Simulation summary

Crystal	Case	Functional	Remark	Core-level O 1s binding-energy shift (relative to its element's mean in the defect-free film) [eV]
InGaZnO4 (amorphous, low density, 5.24 g/cm³)	O atom (neighbours Ga at 1.85 Å (which has 4 O), Ga at 2.12 Å (4 O), In at 2.17 Å (6 O), In at 2.30 Å (6 O); 2.81 Å from the defect) at an O vacancy holding one H (charge -1; as H on metal; the missing O was bonded to 2 Ga and 1 Zn; nearest metals Zn at 1.5 Å, Ga at 1.7 Å, Ga at 2.1 Å, In at 3.3 Å and In at 3.8 Å)	LAK ΔSCF on r²SCAN geometries	not checked against measurements; a learned potential made the glass; metals trap two of the electrons, and in HSE06 such forms are almost never as stable as charge +1; without the cell's charged background, about 0.2 eV higher per unit of positive charge	-0.21